DFT results

formula & symmetry & case & method & result \\
\hline
Sc12Co6Te & Im-3, cubic & - & r²SCAN & mean spins by Hirshfeld partitioning (Co) 0.53 μB \\
Sr2SnS3F2 & Pnma, orthorhombic & p-type conduction & HSE06 + SOC & 900 K Seebeck coefficient when doped to 1e+18 carriers per cubic centimeter 781 μV/K; 900 K Seebeck coefficient when doped to 1e+19 carriers per cubic centimeter 583 μV/K; 900 K Seebeck coefficient when doped to 1e+20 carriers per cubic centimeter 386 μV/K; 900 K Seebeck coefficient when doped to 1e+21 carriers per cubic centimeter 200 μV/K \\